First-principles data

We ran LDA+SOC on IrRhCdIn [F-43m] and found that its C44 is 111.7 GPa, its ν_VRH is 0.340, its isotropic aggregate VP is 4.636 km s⁻¹, its transverse wave speed cT in a polycrystalline solid is 2.283 km s⁻¹ and its Debye temperature ΘD from the average sound velocity is 304.5 K.
When monoclinic CaMgSc4In6 [C2/m, monoclinic] is calculated with PBEsol, the atomic volume is 22.6 Å^3/atom.
When orthorhombic Ge2Se [Cmcm, orthorhombic] (at a pressure of 2 GPa) is calculated with HISS (remark: doubtful), the calculated band gap is 0.24 eV.
We ran r2SCAN on tetragonal ErFe2Si2 [I4/mmm, tetragonal] (-2% (001) biaxial strain) (remark: doubtful: it relaxed to a cell whose proportions differ from the given one's by over 8%) and found that its atomic volume is 15.1 Å^3/atom.
When BaHgAsH [P4/nmm] is calculated with HSE06 (remark: doubtful: it relaxed to a cell whose proportions differ from the given one's by over 8%), the atomic volume is 23.1 Å^3/atom.
When tetragonal V3Cr5 [P4/mmm, tetragonal] is calculated with PET-OMat-S (machine-learned potential), the lowest optical-branch frequency at the BZ center (negative for an imaginary mode) is 78.17 cm-1.
When tetragonal BeMgCd2Te4 [P-42m, tetragonal] (-0.8% (001) biaxial strain) is calculated with PBEsol (remark: without LO-TO splitting), the highest-frequency Γ mode without LO–TO splitting is 412 cm-1.
When VGaRu2 [P4/mmm] is calculated with HSE12s, the DOS near EF (about ±0.2 eV) is 0.203 states/eV per atom, the ⟨vF⟩ is 4.202 10⁵ m/s, the Voigt–Reuss–Hill shear modulus is 148.0 GPa, the Young's modulus (Voigt–Reuss–Hill average) is 376.7 GPa, the C11 is 447.0 GPa and the C12 is 199.4 GPa.
We ran r2SCAN on CuSnF6 [P-1] and found that its maximum local spin moment is 0.818 μ_B.
We ran HSE12s on trigonal Nb2W3Ta4 [P-3m1, trigonal] and found that its calculated band gap is 0.00 eV.
When orthorhombic TiTa3Si2 [Fmm2, orthorhombic] is calculated with MS-PBEl, the DOS near EF (about ±0.2 eV) is 0.595 states/eV per atom.
Experimentally, Ni3Sb (δ, Pmmn) has a formation enthalpy of -75.3 kJ/mol. We ran RPA@r²SCAN on hexagonal Ni3Sb [P6_3/mmc, hexagonal] and found that its ΔEf is -0.13 eV/atom.
We ran PBEsol on cubic perovskite CsHgF3 (remark: without LO-TO splitting) and found that its highest-frequency Γ mode without LO–TO splitting is 361 cm-1.
When orthorhombic Nb2ZnGa5 [Cmmm, orthorhombic] (keeping the Hf2ZnGa5 lattice) is calculated with HSE06, the lowest optical-branch frequency at the BZ center (negative for an imaginary mode) is 73.30 cm-1.
When monoclinic Ca5MgSe6 [Cm, monoclinic] is calculated with MACE-MPA-0 (machine-learned potential), the atomic volume is 34.6 Å^3/atom.
We ran LDA on orthorhombic MnCo2Sn3 [Cmmm, orthorhombic] ((100)-plane biaxial strain: +2%, cell clamped out of plane) and found that its DOS near EF (about ±0.2 eV) is 0.763 states/eV per atom, its spin polarization near the Fermi level is -14.01 % and its maximum local spin moment is 2.657 μ_B.
When orthorhombic SrCaBr4 [Cmmm, orthorhombic] is calculated with PBEsol, the mh* (harmonic average over directions) is 1.802 m₀.
When Ca2AuN [R-3m] is calculated with CAM-B3LYP, the calculated band gap is 3.91 eV.
When V2AlC MAX phase [P63/mmc] is calculated with r²SCAN+D3(BJ)-ATM, the DOS near EF (about ±0.2 eV) is 0.536 states/eV per atom.
We ran PBEsol on tetragonal CaMgSe2 [P4/mmm, tetragonal] and found that its effective mass of electrons is 0.28 m₀.
When orthorhombic BeCdSSe [Pmm2, orthorhombic] is calculated with PBEsol (remark: without LO-TO splitting), the highest-frequency Γ mode without LO–TO splitting is 512 cm-1.
We ran PBEsol on CdHgZn3Se5 [Imm2] and found that its lowest optical-branch frequency at the BZ center (negative for an imaginary mode) is 26.06 cm-1, its isotropic average of the lattice thermal conductivity tensor at 300 K is 2.437 W/(m K) and its Tr(κL)/3 at 300 K with zero isotopic mass variance is 2.474 W/(m K).
We ran MS-B86bl on CaCo2BP [I4mm] and found that its ΔEf is -0.55 eV/atom.
When CaAu2In [Fm-3m] is calculated with PET-OMAD-S (machine-learned potential), the compression modulus is 74 GPa.